DFT results

DFT-LDA run on calcite-type CdCO3, at 6 GPa finished: calculated direct gap Eg,dir = 3.813 eV
DFT (PBEsol) run on B3 ZnO, +1.2% biaxial strain in the (001) plane finished: calculated direct gap Eg,dir = 0.520 eV [experiment: unstrained ZnO (zinc blende, F-43m): band gap 3.27 eV]